With rev-vdW-DF2 on r2SCAN+rVV10 geometries, we obtain for the reaction Si-O + CH3OH → Si-OCH3 + H-O of one molecule with one Si-O bond in carbon-doped oxide (SiCOH) with one CH3 per Si (amorphous Si22C22O33H66 model) (at one 1.63 Å bond picked as typical, with the attacked Si bonded to 3 O and 1 C, and the leaving O to 2 Si at an angle of 130° to the bond) (remark: barely checked against measurements; the glass is a bond-switching model; probably about 0.2 eV too low, to judge by coupled cluster on molecules) a transition-state energy (relative to the free gas and the empty glass) of 1.41 eV and an activation barrier (from the molecule's lowest state beside the bond) of 1.79 eV.
With rev-vdW-DF2 on r2SCAN+rVV10 geometries, we obtain for the reaction Si-CH3 + CH3OH → Si-OCH3 + CH4 of one molecule with one Si-CH3 bond in OSG (SiCOH) with one methyl group per three Si atoms (modeled as Si30C10O55H30) (mean over 3 typical bonds) (remark: barely checked against measurements; the glass is a bond-switching model; probably about 0.2 eV too low, to judge by coupled cluster on molecules) a transition-state energy (relative to the free gas and the empty glass) of 1.59 eV and an activation barrier (from the molecule's lowest state beside the bond) of 1.88 eV.
With r2SCAN+rVV10, we obtain for the reaction Si-O + HCl → Si-Cl + H-O of one molecule with one Si-O bond in BPSG dielectric containing three boron and two phosphorus atoms per 14 silicon atoms (represented by Si28B6P4O75) (lowest found in a search over such bonds) (remark: barely checked against measurements; the glass is a bond-switching model; probably about 0.2 eV too low, to judge by coupled cluster on molecules; a higher saddle may lie on the way) a transition-state energy (relative to the free gas and the empty glass) of 0.74 eV.
Calculations on the reaction Si-O + NH3 → Si-NH2 + H-O of one molecule with one Si-O bond in low-density SiO2 glass (at one 1.63 Å bond picked for a low transition state and for a low product, with the attacked Si bonded to 4 O, and the leaving O to 2 Si at an angle of 160° to the bond) with PBE0-D3(BJ) on r2SCAN+rVV10 geometries (remark: barely checked against measurements; the glass is a bond-switching model; probably about 0.2 eV too low, to judge by coupled cluster on molecules) yield a transition-state energy (relative to the free gas and the empty glass) of 0.57 eV and an activation barrier (from the molecule's lowest state beside the bond) of 1.42 eV.
Calculations on the reaction La-O + H2 → La-H + H-O of one molecule with one La-O bond in vitreous La2O3 (at one 2.39 Å bond picked for a low transition state and for a low product, with the attacked La bonded to 6 O, and the leaving O to 3 La at angles of 105° and 106° to the bond) with r2SCAN+rVV10 (remark: barely checked against measurements; a learned potential made the glass; probably about 0.2 eV too low, to judge by coupled cluster on molecules; the search is unsure in glasses with a metal; the attacked bond doesn't fully break) yield a transition-state energy (relative to the free gas and the empty glass) of 0.21 eV and an activation barrier (from the molecule's lowest state beside the bond) of 0.12 eV.
With PBE0-D3(BJ) on r2SCAN+rVV10 geometries, we obtain for the reaction Si-N + CH3OH → Si-OCH3 + H-N of one molecule with one Si-N bond in H-containing amorphous SiOCN (11 at.% H, simulated as Si40O40N18C10H14) (at one 1.72 Å bond picked for a low transition state, with the attacked Si bonded to 1 O and 3 N, and the leaving N to 1 H and 2 Si at angles of 116° and 116° to the bond) (remark: barely checked against measurements; the glass is a bond-switching model; probably about 0.2 eV too low, to judge by coupled cluster on molecules; the attacked bond doesn't fully break) a transition-state energy (relative to the free gas and the empty glass) of 0.11 eV and an activation barrier (from the molecule's lowest state beside the bond) of 1.10 eV.
With r2SCAN on r2SCAN+rVV10 geometries, we obtain for the reaction La-O + H2 → La-H + H-O of one molecule with one La-O bond in amorphous La2Si2O7 (mean over 3 typical bonds) (remark: barely checked against measurements; a learned potential made the glass; probably about 0.2 eV too low, to judge by coupled cluster on molecules; the search is unsure in glasses with a metal; many such bonds gave no path; at some sites the attacked bond doesn't fully break) a transition-state energy (relative to the free gas and the empty glass) of 2.08 eV.
Calculations on the reaction P=O + H2 → P(H)-OH of one molecule with one P=O bond in phosphosilicate glass with one P to eight Si (modelled as Si32P4O74) (at one 1.45 Å bond picked as typical, with the attacked P bonded to O at 1.45, O at 1.57, O at 1.58 and O at 1.58 Å, and the double bond's O to 1 P) with r2SCAN on r2SCAN+rVV10 geometries (remark: barely checked against measurements; the glass is a bond-switching model; probably about 0.2 eV too low, to judge by coupled cluster on molecules) yield a transition-state energy (relative to the free gas and the empty glass) of 2.22 eV and an activation barrier (from the molecule's lowest state beside the bond) of 2.24 eV.
With PBE0-D3(BJ) on r2SCAN+rVV10 geometries, we obtain for the reaction Ta-O + CH3OH → Ta-OCH3 + H-O of one molecule with one Ta-O bond in vitreous Ta2O5 (at one 1.9 Å bond picked for a low transition state, with the attacked Ta bonded to 6 O, and the leaving O to 2 Ta at an angle of 130° to the bond) (remark: barely checked against measurements; a learned potential made the glass; other bonds change too; probably about 0.2 eV too low, to judge by coupled cluster on molecules; the search is unsure in glasses with a metal; the attacked bond doesn't fully break) a transition-state energy (relative to the free gas and the empty glass) of 0.16 eV and an activation barrier (from the molecule's lowest state beside the bond) of 0.36 eV.
With rev-vdW-DF2 on r2SCAN+rVV10 geometries, we obtain for the reaction Si-O + HCl → Si-Cl + H-O of one molecule with one Si-O bond in borosilicate glass with four B to 15 Si (modelled as Si30B8O72) (at one 1.62 Å bond picked as typical, with the attacked Si bonded to 4 O, and the leaving O to 2 Si at an angle of 130° to the bond) (remark: barely checked against measurements; the glass is a bond-switching model; probably about 0.2 eV too low, to judge by coupled cluster on molecules; the highest of 2 saddles) a transition-state energy (relative to the free gas and the empty glass) of 1.46 eV and an activation barrier (from the molecule's lowest state beside the bond) of 0.76 eV.
With RPBE//r2SCAN+rVV10, we obtain for the etch step CF4(g) → CF3 (on 3 Ti) + F (on 3 Ti) (CF4 breaking its C-F bond) on Ti-terminated TiN(111) slab, bare (0.93 nm² cell) (remark: not checked against measurements; r2SCAN+rVV10's magnetism here may be an artefact) a transition-state energy (relative to the separated reactants) of 1.00 eV.
With r2SCAN+rVV10, we obtain for the reaction La-O + CH3OH → La-OCH3 + H-O of one molecule with one La-O bond in amorphous LaAlO3 (at one 2.33 Å bond picked as typical, with the attacked La bonded to 7 O, and the leaving O to 1 Al and 2 La at angles of 98° and 131° to the bond) (remark: barely checked against measurements; a learned potential made the glass; other bonds change too; probably about 0.2 eV too low, to judge by coupled cluster on molecules; the search is unsure in glasses with a metal; the attacked bond doesn't fully break; includes a lasting rearrangement of the glass; a higher saddle may lie on the way) a transition-state energy (relative to the free gas and the empty glass) of 1.81 eV.
Calculations on the reaction Si-O + HF → Si-F + H-O of one molecule with one Si-O bond in vitreous CaMgSi2O6 (at one 1.6 Å bond picked for a low transition state, with the attacked Si bonded to 4 O, and the leaving O to 1 Si and 2 Ca at angles of 94° and 134° to the bond) with rev-vdW-DF2 on r2SCAN+rVV10 geometries (remark: barely checked against measurements; a learned potential made the glass; other bonds change too; probably about 0.2 eV too low, to judge by coupled cluster on molecules; the search is unsure in glasses with a metal; the attacked bond doesn't fully break) yield a transition-state energy (relative to the free gas and the empty glass) of -0.19 eV.
With r2SCAN on r2SCAN+rVV10 geometries, we obtain for the reaction In-O + H2 → In-H + H-O of one molecule with one In-O bond in vitreous In2O3 (mean over 3 typical bonds) (remark: barely checked against measurements; a learned potential made the glass; probably about 0.2 eV too low, to judge by coupled cluster on molecules; the search is unsure in glasses with a metal; reducing the cations instead may be far more favourable) a transition-state energy (relative to the free gas and the empty glass) of 1.88 eV.
Calculations on the reaction Y-O + NH3 → Y-NH2 + H-O of one molecule with one Y-O bond in vitreous Y2Si2O7 (at one 2.3 Å bond picked as typical, with the attacked Y bonded to 7 O, and the leaving O to 1 Si and 3 Y at angles of 98°, 105° and 129° to the bond) with r2SCAN on r2SCAN+rVV10 geometries (remark: barely checked against measurements; a learned potential made the glass; other bonds change too; probably about 0.2 eV too low, to judge by coupled cluster on molecules; the search is unsure in glasses with a metal; the attacked bond doesn't fully break) yield a transition-state energy (relative to the free gas and the empty glass) of 2.67 eV and an activation barrier (from the molecule's lowest state beside the bond) of 2.49 eV.
Calculations on the reaction Si-OH + CH3OH → Si-OCH3 + H2O of one molecule with one Si-OH bond in SiO2 (amorphous, Si:OH = 6:1, model formula Si36O75H6) (at one 1.61 Å bond picked as typical, with the attacked Si bonded to 4 O, and the leaving O to 1 H and 1 Si at an angle of 127° to the bond) with rev-vdW-DF2 on r2SCAN+rVV10 geometries (remark: barely checked against measurements; the glass is a bond-switching model; probably about 0.2 eV too low, to judge by coupled cluster on molecules; the highest of 2 saddles; a higher saddle may lie on the way) yield a transition-state energy (relative to the free gas and the empty glass) of 1.03 eV and an activation barrier (from the molecule's lowest state beside the bond) of 1.45 eV.